Computed values

We ran PET-OMat-S (machine-learned potential) on PbS (#225) (on the lattice of PbSe) and found that its v_L (polycrystal) is 2.971 km/s, its polycrystalline transverse sound velocity is 1.828 km/s and its Debye temperature from elastic constants is 193.2 K. As measured, unstrained PbS (NaCl type, Fm-3m) has a transverse speed of sound of 1910 m/s. As measured, unstrained PbS (cubic NaCl, Fm-3m) has a Debye temperature of 225 K (calorimetric, three-dimensional Debye fit, 50 K to room temperature). As measured, unstrained PbS (cubic, Fm-3m) has a longitudinal speed of sound of 4.08 km/s (298 K).

We ran PBEsol on GaAl5P3As3 (#156) (-1% biaxial strain in the (0001) plane) and found that its hole effective mass (harmonic mean over directions) is 0.293 m_e, its E_strained − E_unstrained is 2.360 meV atom⁻¹ and its average in-plane stress (tensile positive) is -1.776 GPa.

When Ni8GeSi3 (#44) (at 4 GPa) is calculated with MACE-MPA-0 (machine-learned potential), the V/N is 11 Å3/atom.

We ran PET-MAD-S 1.6+D3(BJ) (machine-learned potential) on BiSb3SeTe5 (R3m) and found that its incompressibility is 32 GPa.

When AlIn2GaN4 (#8) is calculated with PBE (remark: doubtful), the static k value is 12.

We ran MACE-MPA-0 (machine-learned potential) on IrMn (#123) (+1.5% uniaxial strain along [110]) and found that its E_strained − E_unstrained is 1.596 meV atom⁻¹ and its applied uniaxial stress (σ > 0 for tension) is 2.428 GPa.

When Y2Sc5InN8 (#65) (+0.75% shear strain between [010] and [001]) is calculated with LDA, the calculated direct band gap is 0.370 eV.

When an ultrathin sheet of GeBiSbTe4 is calculated with HSE06, the calculated direct band gap is 0.798 eV.